monoclinic MgZnGa₄O₈ (C2/m, #12), neutral magnesium-on-gallium antisite defect (4-fold site), 28-atom supercell by r2SCAN+D3(BJ)-ATM -> total magnetic moment per cell 1 Bohr magnetons, maximum local spin moment 0.209 Bohr magnetons